DFT results

formula & symmetry & system & measured & functional & remark & formation energy [eV per atom] \\
\hline
Zr2S3Se & - & two-dimensional crystal & - & r2SCAN+rVV10 & doubtful: it includes the strain energy of another functional's geometry & -1.72 \\
Ru4GeSi3 & R3 & - & - & vdW-DF-C09 & - & -0.52 \\
AlBP2 & P-6m2 & - & - & rev-vdW-DF2 & - & 0.41 \\
NiSb & F-43m, No. 216 & - & NiSb (NiAs type, P63/mmc): formation enthalpy -66.2 kJ/mol (298 K) & DFT-PBEsol & - & 0.42 \\
Ni7Zn6Ge2 & Fd-3m & - & - & DFT-PBE & - & -0.23 \\
WReS4 & P-6m2, No. 187 & - & - & PBE+D3(BJ) & - & -0.67 \\
HfZrTi2Si4 & Pm, No. 6 & - & - & DFT-PBE & - & -0.80 \\
Cr6RuIrN2 & P4/mmm, No. 123 & - & - & DFT-r2SCAN & doubtful: it includes the strain energy of another functional's geometry & -0.08 \\
W4Se5Te3 & P3m1, No. 156 & - & - & PET-MAD-S 1.6+D3(BJ) (machine-learned potential) & - & -0.39 \\
Ga3In2Sb5 & Imm2, No. 44 & - & - & DFT-PBEsol & - & -0.09 \\
Co4InAlB4 & Cmmm & - & - & DFT-r2SCAN & - & -0.13 \\
W3VS5Se3 & P3m1, No. 156 & - & - & optB86b-vdW & doubtful: it includes the strain energy of another functional's geometry & -0.85 \\